Computed values

| formula | space group | functional | result |
|---|---|---|---|
| Cu3PtY3 | Imm2 | r2SCAN meta-GGA | Im ε_inter at ħω = 3 eV 10; Im ε_inter at ħω = 5 eV 5.5 |
| Cl2F4K2Sn | I4/mmm | r2SCAN meta-GGA | electron density-of-states effective mass 0.71 m_0; Nc at 300 K 1.5e+19 cm⁻³; splitting between the lowest and second-lowest conduction bands 2.49 eV; hole effective mass 11 m_0; m*_DOS,h 18 m_0; effective density of states at the valence band edge at 300 K 1.9e+21 cm⁻³ |
| AgO6TlV2 | C2/c | r2SCAN meta-GGA | mean Bader effective charge QB of Tl 0.85 e; mean Bader effective charge QB of Ag 0.81 e; mean Bader effective charge QB of V 2.24 e; mean Bader effective charge QB of O -1.02 e |
| Zr6PdZn5 | Immm | r2SCAN meta-GGA | NN Zr–Zn separation 2.87 angstrom; NN Zr–Pd separation 2.89 angstrom |